Computed values

Within HSE06, the (Nb<sub>Zr</sub>–Sr<sub>Zr</sub>) defect complex in monoclinic zirconium oxide (P2<sub>1</sub>/c) (charge 0, spin 1/2, about C1 symmetry, nucleus: Zr with 7 O at 2.03 to 2.25 Å, 3.12 Å from the atom with the most spin) (remark: this charge is never the stable one; the isotropic part is numerically unsure by about 3 MHz; the isotropic part lacks core polarization) is found to have an isotropic ⁹¹Zr hyperfine coupling a of 4.32 MHz.
The (Si<sub>Hf</sub>–Si<sub>Hf</sub>) defect complex in ordered Hf<sub>0.5</sub>Zr<sub>0.5</sub>O<sub>2</sub> (Pc) (polar orthorhombic phase, Hf and Zr in alternate (001) planes, charge +1, spin 1/2, about C1 symmetry, nucleus: Zr with 7 O at 2.09 to 2.29 Å, 3.7 Å from the atom with the most spin) was studied in DD-PBE0 on HSE06 geometries (remark: a lower, rearranged state exists; the isotropic part is numerically unsure by about 3 MHz; the isotropic part lacks core polarization), where its isotropic ⁹¹Zr hyperfine coupling a equals 2.46 MHz.